Simulation summary

bare monoclinic ZrO2(-111), ligand transfer O* + Hacac → O-H* + acac*, which hands acac to a top Zr atom (originally bonded to 6 O), 1.33 nm² cell
functional: r2SCAN+rVV10
length of the new O-Zr bond in the product: 2.19 Å
length of the new H-O bond in the product: 0.96 Å

β-ZrF4(100), ligand transfer F* + Sn(acac)2 → acac* + SnF(acac), which hands acac to a top Zr atom (originally bonded to 6 F), 1.54 nm² cell
functional: r2SCAN+rVV10
length of the new O-Zr bond in the product: 2.12 Å